Compound  Case  Method  Remark  ¹⁷O quadrupole coupling C_Q (eQV_zz/h) [MHz]
amorphous phase of InGaZnO<sub>4</sub> (270 K/ps quench)  O atom (bonded to 2 In, 1 Ga and 1 Zn at 1.89 to 2.24 Å), quenched sample no. 2, free of defects  HSE06 on r2SCAN geometries  such values missed their lab check; a learned potential made the glass  2.23